First-principles data

* HfCrW (Imma): DFT-PBE average DOS within approximately ±0.2 eV of the Fermi level 0.528 states/eV per atom